Computed values

1. CoRh2Pd (space group I-4m2): DFT-r2SCAN frequency of the lowest Γ-point optical mode (negative values denote imaginary frequencies) 147.7 cm^-1
2. TaVNbRu (space group Imma, #74): optPBE-vdW density of states N(E) averaged over approximately EF ± 0.4 eV 0.704 states/eV per atom, Ta2NbRu–V2NbRu mixing energy (P4/mmm endmembers as reference) 40.78 meV atom⁻¹